Simulation summary

SnIn2S(1 1 0) surface (space group I-42d), 8.8 Å film
functional: GGA-PBEsol
theoretical band gap: 0.72 eV

RhIrLa2B2N2(0 0 1) surface (space group P-4m2), 15.0 Å film
functional: HSE
theoretical band gap: 0.00 eV

Al2Fe3B2(1 0 0) surface (space group Cmmm), 5.8 Å film
functional: HSE
theoretical band gap: 0.00 eV

TlAg2AsS4(0 1 0) surface (space group I222), 10.1 Å film
functional: HISS
theoretical band gap: 2.44 eV

SnAgSb (space group P3m1)
functional: HISS
theoretical band gap: 0.00 eV

Bi2Ag2Sr(1 0 0) surface (space group P4/nmm), 9.5 Å film
functional: HSE
theoretical band gap: 0.00 eV

Ni6PdCo3 (space group P2_1/m)
functional: HSE
theoretical band gap: 0.00 eV

PdCrMo2N (space group P4/mmm)
functional: HSE
remark: doubtful
theoretical band gap: 0.00 eV

Sc3Zr (space group P-6m2), (11-20) surface, 9.8 Å film
functional: HSE
theoretical band gap: 0.00 eV

HfLa2MgO6, (11-20) surface slab, about 11 Å thick
functional: GGA-PBEsol
theoretical band gap: 3.84 eV

kermesite (antimony oxysulfide), two-dimensional crystal, 1 layer
functional: r²SCAN
theoretical band gap: 2.22 eV

barium vanadium trisulfide (space group Cmc2_1)
functional: HSE
remark: doubtful
theoretical band gap: 0.31 eV

zinc molybdenum oxide(0 0 1) surface (space group P2/c), 4.9 Å film
functional: HSE
theoretical band gap: 4.94 eV
expt.: bulk ZnMoO4 (wolframite, P2/c): band gap = 3.22 eV

SbSeCl (space group P63mc), sheet, 3 layers
functional: GW (G0W0 from HSE06)
remark: doubtful
theoretical band gap: 0.89 eV

Rh4Ir5(1 0 0) surface (space group I4/mmm), 16.1 Å film
functional: HISS
theoretical band gap: 0.00 eV

Ni3Si (space group I4/mmm)
functional: HSE03
theoretical band gap: 0.00 eV
expt.: Ni3Si (Pm-3m): band gap = 0 eV (metallic, no gap)